Calculated properties

Compound, System, Functional, Remark, "Cation-plane spacing d(1–2), numbered from the outermost plane, mean of top and bottom [Å]", "Cation-plane spacing d(2–3), numbered from the outermost plane, mean of top and bottom [Å]", "Cation-plane spacing d(3–4), numbered from the outermost plane, mean of top and bottom [Å]", "Cation-plane spacing d(4–5), numbered from the outermost plane, mean of top and bottom [Å]"
Pca2_1 ZrO₂ (100) slab in vacuum (8 cation layers), "c as the polar axis, lateral cell dimensions optimized, areas of the unrelaxed slab, no adsorbates", r2SCAN+rVV10, "not checked against measurements; the film left that phase as it relaxed, and what it became depends on the search", 2.481, 2.747, 2.466, 2.736
a free-standing (110) film of 8 cation layers cut from tetragonal (P42/nmc) HfO2, "indexed on a 3.6 × 3.6 × 5.2 Å cell, in-plane lattice relaxed, with areas as cut, bare", r2SCAN+rVV10, not checked against measurements, 2.625, 2.570, 2.550, 2.541